Computed values

DFT (r2SCAN) run on tetragonal LaAg2Au2 (space group I4/mmm) finished: lightness in the CIE L*a*b* color space = 80, CIELAB a* = -2, color parameter b* = 12, colour coordinate C* (CIELAB) = 12
DFT (r2SCAN) run on CaNiCuSi (space group R3m) finished: bandwidth of hyperbolic dispersion = 0.51 eV, average interband dielectric loss factor ε″ over the 800–2500 nm band = 19